Simulation summary

formula & symmetry & functional & result \\
\hline
Gd2BiAuO6 & P-1 & DFT (r2SCAN) & magnitude of CQ(Bi) 231 MHz; Bi NQR frequency ν_NQR (highest line) 38.3 MHz \\
barium zirconium sulfide & C2/m & r²SCAN+rVV10 shifted to the HSE06 gap & RI (λ = 589 nm, ⊥ ab plane) 2.73; n (E ∥ b, λ = 589 nm) 2.51; index of refraction for a-polarized light (589 nm) 2.62 \\